[PBEsol ΔSCF on r²SCAN+rVV10 geometries] clean Al(111), C atom (bonded to 2 O, and to Al of the surface) of intact adsorbed CO2, adsorbate coverage of 0.91 per nm² (remark: not checked against measurements; at best metastable, as a reacted form is lower): shift in C 1s core ionisation energy (binding energy plus adsorbate-free surface work function) relative to carbon attached to 2 O in CO2 gas = -7.27 eV
[r²SCAN] a-InGaZnO (In:Ga:Zn = 1:1:4), O atom (bonded to 1 Ga and 3 Zn; 2.96 Å from the defect) at an O vacancy with one H 4.2 Å away (charge -1; as H on metal; the missing O was bonded to 1 In and 3 Zn; the metals nearest to the vacant site are Ga at 1.5 Å, In at 1.8 Å, Zn at 2.5 Å, Zn at 2.6 Å and Zn at 3.3 Å) (remark: not checked against measurements; a learned potential made the glass; metals trap two of the electrons, and in HSE06 such forms are almost never as stable as charge +1; without the cell's charged background, about 0.2 eV higher per unit of positive charge; with the core hole its sign may differ): initial-state O 1s core-level shift (CLS) from the mean O binding energy in the defect-free film = 0.13 eV, initial-state O 1s core-level shift (CLS) from the same atom's binding energy in the pristine structure = -0.07 eV
[r²SCAN on r²SCAN+rVV10 geometries] amorphous Al2O3 with a surface OH density of 7.2 nm⁻², surface O atom (bonded to H and Al, and to Ta of the adsorbate; donating an H bond to O; 0.6 Å below the adsorbate-free surface's top heavy atom) beside intact adsorbed Ta(NMe2)5, adsorbate coverage of 0.45 per nm² (remark: one small patch, and a learned potential made the glass; the surface is metastable, as it has a lower form; partly dissociated, with a bond stretched by over 18%; at best metastable, as a reacted form is lower; a bond of the surface opens): atoms-in-molecules (AIM) charge on O in the ground state = -1.41 e, O Bader charge (core-hole state, incl. hole charge) = -1.06 e
[r²SCAN] a-GaZnO (Ga:Zn = 5:1), O atom (bonded to 2 Ga and 1 Zn; 3.50 Å from the defect) at an O vacancy holding two H (charge +2; as one H on metal and a hydroxyl; the missing O was bonded to 3 Ga; nearest metals Ga at 1.6 Å, Ga at 2.6 Å, Ga at 3.0 Å, Ga at 3.3 Å and Ga at 3.3 Å) (remark: not checked against measurements; a learned potential made the glass; without the cell's charged background, about 0.2 eV higher per unit of positive charge; with the core hole its sign may differ): initial-state O 1s core-level shift (CLS) from the mean O binding energy in the defect-free film = 0.09 eV, initial-state O 1s core-level shift (CLS) from the same atom's binding energy in the pristine structure = 0.06 eV
[r²SCAN] amorphous In-Ga-Zn oxide (In:Ga:Zn = 1:2:1), Ga atom (neighbours O at 1.88, 1.89, 1.89, 1.92 and 2.24 Å; nearest metal Zn at 2.92 Å; 2.38 Å from the defect) at interstitial H (charge +1; as a hydroxyl; nearest metals Ga at 2.4 Å, Ga at 2.4 Å, Zn at 2.6 Å, Zn at 2.7 Å and In at 2.8 Å) (remark: not checked against measurements; a learned potential made the glass; without the cell's charged background, about 0.2 eV higher per unit of positive charge; with the core hole its sign may differ): initial-state Ga 1s core-level shift (CLS) from the mean Ga binding energy in the defect-free film = 0.41 eV, initial-state Ga 1s core-level shift (CLS) from the same atom's binding energy in the pristine structure = 0.33 eV
[PBEsol on HSE06 geometries] 4H-SiC (space group P63mc), Ga on Si's site next to interstitial F, 4H polytype, charge -1, spin 1/2, on the hexagonal site of Si, about C1 symmetry, nucleus: C with 4 Si at 1.87 to 1.89 Å, 2.82 Å from the atom with the most spin (remark: this charge is never the stable one): A_iso(¹³C) = 19.3 MHz, ¹³C anisotropic hyperfine parameter b (A∥ = a + 2b) = 6.43 MHz, Voronoi spin population of the atom = 0.061 electrons
[r²SCAN+rVV10//rev-vdW-DF2] reaction HMe-amd* → Me-amd* + H* on Al/Cu-terminated θ-CuAl2(101), HMe-amd: N,N'-dimethylacetamidine, Me-amd: N,N'-dimethylacetamidinate (remark: the same calculation in rev-vdW-DF2 missed its lab check): reaction barrier measured from the adsorbed reactant = 0.87 eV, apparent activation energy relative to the gas-phase reactant = -0.91 eV
[ωB97X-D3(BJ)] product-side complex in the gas-phase protolytic ligand exchange Ta(CH3O)5 + HI → Ta(CH3O)4I + CH3OH, multiplicity = 1: d(Ta–O) for the bond broken by the reaction = 2.33 Å, Mayer bond order of the reaction's scissile Ta–O bond = 0.33, d(H–I) for the bond broken by the reaction = 2.66 Å, Mayer bond order of the reaction's scissile H–I bond = 0.06, Ta–I distance (bond formed in the reaction) = 2.84 Å, Mayer bond order for the tantalum–iodine bond established in the course of the reaction = 0.77